DFT results

crystal & space group & functional & remark & net moment [μB/atom] \\
\hline
tetragonal Ni2Sb2Sm & #129 & HSE12s & not the ground state & 1.30 \\